First-principles data

B2GP-PLYP-D3(BJ)//ωB97X-D3(BJ) predicts that the electron-impact cleavage of gaseous [AlF₃]2 into the monomer cation AlF₃⁺, a neutral AlF₃ monomer and 2 outgoing electrons (remark: not checked against measurements) has a 0 K thermochemical threshold energy of 16.49 eV.
PBE0-D3(BJ)//ωB97X-D3(BJ) predicts that the electron-impact fragmentation of GeCl₃(NiPr₂) gas into the cation GeCl₂(NiPr₂)⁺ and the atomic anion Cl⁻ (remark: not checked against measurements) has a 0 K thermochemical threshold energy of 7.27 eV.
CCSD(T)//ωB97X-D3(BJ) predicts that dissociative electron ionisation of an isolated SnFCl molecule into SnCl⁺, atomic fluorine and 2 outgoing electrons (remark: not checked against measurements) has a 0 K thermochemical threshold energy of 12.27 eV.
B2GP-PLYP-D3(BJ)//ωB97X-D3(BJ) gives the gas-phase ion-pair formation e⁻ + Mg(SiH3)Cl → Mg(SiH3)⁺ + Cl⁻ + e⁻ (remark: not checked against measurements) a 0 K thermochemical threshold energy of 7.70 eV.
r2SCAN-D4//ωB97X-D3(BJ) predicts that the gas-phase dissociative electron attachment e⁻ + GaEt2 → GaEt + C2H5⁻ (remark: not checked against measurements) has a 0 K thermochemical threshold energy of 1.69 eV.
ωB97M-V//ωB97X-D3(BJ) gives the gas-phase dissociative electron attachment e⁻ + Zn(allyl)Me → Zn(allyl) + CH3⁻ (remark: not checked against measurements) a 0 K thermochemical threshold energy of 3.02 eV.
PBE0-D3(BJ)//ωB97X-D3(BJ) predicts that the gas-phase dissociative ionization e⁻ + SiMe2(OMe) → SiMe2 + OCH3⁺ (rearranged) + 2 e⁻ (remark: not checked against measurements) has a 0 K thermochemical threshold energy of 11.11 eV.
PBE0-D3(BJ)//ωB97X-D3(BJ) predicts that the gas-phase dissociative ionization e⁻ + SiF2(NMe2) → SiF2⁺ + NMe2 + 2 e⁻ (remark: not checked against measurements) has a 0 K thermochemical threshold energy of 12.73 eV.
ωB97M-V//ωB97X-D3(BJ) gives dissociative electron capture by gaseous TeF₅ to give TeF₄⁻ and atomic fluorine (remark: not checked against measurements) a 0 K thermochemical threshold energy of -0.41 eV.
PBE0-D3(BJ)//ωB97X-D3(BJ) gives electron-impact cracking of Mo(CO)₆ gas to Mo(CO)₅⁺ + CO + 2e⁻ (remark: not checked against measurements) a 0 K thermochemical threshold energy of 10.04 eV.
B2GP-PLYP-D3(BJ)//ωB97X-D3(BJ) predicts that the gas-phase dissociative ionization e⁻ + SbPhCl2 → SbCl2⁺ + Ph + 2 e⁻ (remark: not checked against measurements) has a 0 K thermochemical threshold energy of 11.29 eV.
PBE0-D3(BJ)//ωB97X-D3(BJ) predicts that the dissociative (e, 2e) ionisation of an isolated Al(allyl) molecule into allyl⁺ and atomic aluminum (remark: not checked against measurements) has a 0 K thermochemical threshold energy of 10.81 eV.
PBE0-D3(BJ)//ωB97X-D3(BJ) predicts that dissociative electron attachment to gas-phase C₂H₅Br forming CH₃⁻ and CH₂Br (parent molecule: bromoethane) (remark: not checked against measurements) has a 0 K thermochemical threshold energy of 3.80 eV.
PBE0-D3(BJ)//ωB97X-D3(BJ) gives the gas-phase dissociative ionization e⁻ + BCl2(SMe) → BCl(SMe)⁺ + Cl + 2 e⁻ (remark: not checked against measurements) a 0 K thermochemical threshold energy of 11.95 eV.
B2GP-PLYP-D3(BJ)//ωB97X-D3(BJ) predicts that dissociative electron capture by gaseous SiClI₃ to give SiI₃⁻ and atomic chlorine (remark: not checked against measurements) has a 0 K thermochemical threshold energy of 1.05 eV.
ωB97M-V//ωB97X-D3(BJ) predicts that the gas-phase ion-pair formation e⁻ + HfCl2(NMe2)2 → HfCl2(NMe2)⁺ + NMe2⁻ + e⁻ (remark: not checked against measurements) has a 0 K thermochemical threshold energy of 10.49 eV.
B2GP-PLYP-D3(BJ)//ωB97X-D3(BJ) predicts that the gas-phase dissociative ionization e⁻ + RhCp(CO)2 → Rh(CO)2⁺ + Cp + 2 e⁻ (remark: not checked against measurements; a ground state's spin is unsure) has a 0 K thermochemical threshold energy of 12.07 eV.
B2GP-PLYP-D3(BJ)//ωB97X-D3(BJ) gives the gas-phase dissociative electron attachment e⁻ + SeH(OEt) → Se(OEt) + H⁻ (remark: not checked against measurements) a 0 K thermochemical threshold energy of 2.35 eV.
B2GP-PLYP-D3(BJ)//ωB97X-D3(BJ) predicts that the gas-phase dissociative ionization e⁻ + HfCl4(SMe2) → HfCl3(SMe2)⁺ + Cl + 2 e⁻ (remark: not checked against measurements) has a 0 K thermochemical threshold energy of 10.87 eV.
r2SCAN-D4//ωB97X-D3(BJ) gives the gas-phase DEA channel W(CO)₃(NH₃) + e⁻ → W(CO)₂(NH₃)⁻ + CO (remark: not checked against measurements) a 0 K thermochemical threshold energy of 2.32 eV.
B2GP-PLYP-D3(BJ)//ωB97X-D3(BJ) predicts that dissociative electron capture by gaseous ZrF₂(OH) to give ZrF(OH)⁻ and atomic fluorine (remark: not checked against measurements) has a 0 K thermochemical threshold energy of 6.13 eV.
r2SCAN-D4//ωB97X-D3(BJ) gives dissociative electron attachment to gas-phase InCl(OH)₂ forming OH⁻ and InCl(OH) (remark: not checked against measurements) a 0 K thermochemical threshold energy of 1.72 eV.
CCSD(T)//ωB97X-D3(BJ) gives the gas-phase dissociative ionization e⁻ + SbCl2(NMe2) → SbCl(NMe2)⁺ + Cl + 2 e⁻ (remark: not checked against measurements) a 0 K thermochemical threshold energy of 10.23 eV.
r2SCAN-D4//ωB97X-D3(BJ) gives the gas-phase electron-impact dissociative ionization SnHCl₃ + e⁻ → H⁺ + SnCl₃ + 2e⁻ (remark: not checked against measurements) a 0 K thermochemical threshold energy of 16.38 eV.
ωB97M-V//ωB97X-D3(BJ) gives the electron-impact fragmentation of ZrHCl₃ gas into the cation ZrHCl₂⁺ and the atomic anion Cl⁻ (remark: not checked against measurements) a 0 K thermochemical threshold energy of 9.14 eV.
CCSD(T)//ωB97X-D3(BJ) gives dissociative electron ionisation of an isolated SbOBr₂ molecule into SbBr₂⁺, atomic oxygen and 2 outgoing electrons (remark: not checked against measurements) a 0 K thermochemical threshold energy of 10.98 eV.
B2GP-PLYP-D3(BJ)//ωB97X-D3(BJ) gives the gas-phase dissociative ionization e⁻ + SiF2(NMe2) → SiF(NMe2)⁺ + F + 2 e⁻ (remark: not checked against measurements) a 0 K thermochemical threshold energy of 13.25 eV.
ωB97M-V//ωB97X-D3(BJ) gives the gas-phase dissociative ionization e⁻ + Me-amd → CH3NCCH3⁺ + NMe + 2 e⁻ (parent molecule: the neutral radical of the N,N'-dimethylacetamidinato ligand) (remark: not checked against measurements) a 0 K thermochemical threshold energy of 8.99 eV.
CCSD(T)//ωB97X-D3(BJ) predicts that the gas-phase dissociative ionization e⁻ + AsHPh → AsH⁺ + Ph + 2 e⁻ (remark: not checked against measurements) has a 0 K thermochemical threshold energy of 12.59 eV.
ωB97M-V//ωB97X-D3(BJ) predicts that the gas-phase ion-pair formation e⁻ + GeCl3Br → GeCl3⁺ + Br⁻ + e⁻ (remark: not checked against measurements) has a 0 K thermochemical threshold energy of 8.35 eV.
B2GP-PLYP-D3(BJ)//ωB97X-D3(BJ) gives electron-impact cracking of GeF₄(PH₃) gas to GeF₄⁺ + PH₃ + 2e⁻ (remark: not checked against measurements) a 0 K thermochemical threshold energy of 15.03 eV.
PBE0-D3(BJ)//ωB97X-D3(BJ) predicts that the gas-phase dissociative ionization e⁻ + SnMe3Ph → SnMe2Ph⁺ + CH3 + 2 e⁻ (remark: not checked against measurements) has a 0 K thermochemical threshold energy of 8.93 eV.